We ran r²SCAN on r²SCAN+rVV10 geometries on a vacuum-separated ZrO2 (100) slab containing 8 cation planes and constructed from the tetragonal structure (space group P42/nmc) (reference cell for hkl: 3.6 × 3.6 × 5.2 Å, adsorbate loading per face: 5 H2O per 37 Å²) (remark: the same calculation in r2SCAN+rVV10 missed its lab check; rough, as the bare film leaves this phase) and found that its ΔE per adsorbed H2O with respect to the clean film (negative when adsorption is favored) is -0.961 eV.
When an unsupported c-HfO2(111) film (P-43m, 5 cation layers) (44 Å² surface cell, 1 HF added to each of the top and bottom faces) is calculated with LDA on r²SCAN+rVV10 geometries (remark: not checked against measurements; the film left that phase as it relaxed, and what it became depends on the search; the bare film was held to its symmetry), the ΔE per adsorbed HF with respect to the clean film (negative when adsorption is favored) is -2.653 eV.
When a free-standing Hf0.5Zr0.5O2 slab (parent phase: polar orthorhombic Pca21, orientation: (011), cation layers: 8) (polar axis c, Hf and Zr in alternate planes, at +1.5% biaxial strain, with 1 × (OH⁻ added on the positive face and H⁺ added on the negative face) per 39 Å² cell) is calculated with PBEsol on r²SCAN+rVV10 geometries (remark: not checked against measurements; rough, as the bare film leaves this phase), the H2O uptake energy of the bare film, normalised to the number of charge pairs placed on its faces (negative if favourable) is -0.799 eV.